Q: What does r2SCAN give for TiFe2Zn in P4/mmm (remark: doubtful)?
A: The bulk modulus is 128 GPa.

Q: What does PBEsol give for PuZn2 in Fd-3m?
A: The bulk modulus is 79 GPa.

Task: estimate the PBEsol result for Eu2MnH6 in P-3m1.
Answer: bulk modulus 65 GPa

Task: estimate the PBEsol result for BaHfSb2O8 in P-3m1.
Answer: bulk modulus 62 GPa

Q: What does PET-OMat-S (machine-learned potential) give for filled β-cristobalite-type CsTaN2?
A: The bulk modulus is 102 GPa.

Q: What does PBEsol give for CeY2In3 in P4/mmm?
A: The bulk modulus is 59 GPa.

Task: estimate the MACE-MPA-0 (machine-learned potential) result for Ta5CrMn6 in Immm.
Answer: bulk modulus 247 GPa

Task: estimate the PET-MAD-S 1.6 (machine-learned potential) result for Zr7C3N4 in R-3m.
Answer: bulk modulus 215 GPa

Task: estimate the SevenNet-0 (machine-learned potential) result for ZnAl4Sb4S in R3m.
Answer: bulk modulus 48 GPa

Q: What does MACE-MPA-0 (machine-learned potential) give for LaFeIrGa2 in I-4m2 (remark: doubtful: it relaxed to a cell whose proportions differ from the given one's by over 8%)?
A: The bulk modulus is 85 GPa.

Task: estimate the MACE-MPA-0 (machine-learned potential) result for Na4SnP2 in R-3m.
Answer: bulk modulus 27 GPa

Task: estimate the rev-vdW-DF2 result for AlSCl in P2_1/m.
Answer: bulk modulus 16 GPa

Q: What does MACE-MPA-0 (machine-learned potential) give for Na2Nb2Se3Te in P3m1?
A: The bulk modulus is 66 GPa.

Q: What does r2SCAN give for IrPt2Cu3 in Pmmm?
A: The bulk modulus is 228 GPa.

Task: estimate the HSE06 result for TiAg2Al in Fm-3m (at the lattice parameters of TiCu2Al).
Answer: bulk modulus 288 GPa

Q: What does SG4 give for MoIr3Al2 in P4/mmm?
A: The bulk modulus is 281 GPa.

Q: What does PBEsol give for NaLiPb2S3 in Cm?
A: The bulk modulus is 23 GPa.

Q: What does EAM (force field) give for MoPt12 in Im-3?
A: The bulk modulus is 224 GPa.

Task: estimate the MACE-MPA-0 (machine-learned potential) result for RbKS5 in Cm.
Answer: bulk modulus 9 GPa

Q: What does PET-OMat-S (machine-learned potential) give for LaCu2Ga2 in P4/nmm?
A: The bulk modulus is 82 GPa.

Task: estimate the PET-MAD-S 1.6 (machine-learned potential) result for La4Pd3Rh in P-1 (50% unlike-species pairs, P1 ordering).
Answer: bulk modulus 59 GPa

Task: estimate the PET-OMAD-S+D3(BJ) (machine-learned potential) result for InAl4Sb4As in I-4.
Answer: bulk modulus 56 GPa

Q: What does PET-OMAD-S (machine-learned potential) give for YRu2Zn3 in P6/mmm?
A: The bulk modulus is 137 GPa.

Task: estimate the r2SCAN result for IrRu4Ag in P3m1.
Answer: bulk modulus 266 GPa

Task: estimate the PBEsol result for NaHg2GaO4 in I-42m.
Answer: bulk modulus 79 GPa

Task: estimate the PBEsol result for Ta2PtSi2 in Immm.
Answer: bulk modulus 236 GPa

Task: estimate the PBEsol result for Cu3PS4 (copper thiophosphate) in P-43m.
Answer: bulk modulus 96 GPa

Task: estimate the MACE-MPA-0 (machine-learned potential) result for Ca2IrBiO6 in R-3.
Answer: bulk modulus 108 GPa

Q: What does EAM (force field) give for TaFe4Au in F-43m?
A: The bulk modulus is 203 GPa.

Task: estimate the PBEsol result for BaLiPt in P4/nmm.
Answer: bulk modulus 40 GPa

Q: What does r²SCAN+rVV10 give for RhTeBr in P3m1?
A: The bulk modulus is 33 GPa.

Q: What does HISS give for Ba5Mg in P-62m?
A: The bulk modulus is 9 GPa.